{"compound": "Cd₂GeSe₄", "space_group": "No. 82", "system": "Cdᵢ⁰ defect, 35-atom supercell", "method": "HSE06 hybrid DFT", "calculated widest gap in the density of states around E_F [eV]": 1.579, "calculated energy separation between the highest filled and lowest empty states [eV]": 0.000}
{"compound": "Hg₂Zn₅Te₇", "space_group": "No. 119", "system": "v_Zn⁰ defect (site 1 of 3), 28-atom supercell", "method": "HSE06 hybrid DFT", "calculated widest gap in the density of states around E_F [eV]": 0.962, "calculated energy separation between the highest filled and lowest empty states [eV]": 0.000}